First-principles data

compound; symmetry; case; theory; remark; result
B20 RuGe; P213; antimony substitutional on germanium, 1 in 16; PET-OMAD-S (machine-learned potential); -; substitution energy 0.89 eV
HfZr3; P-6m2; (11-20) surface, 9.5 Å film; LDA (VWN); doubtful: it includes the strain energy of another functional's geometry; surface energy 1.97 J/m2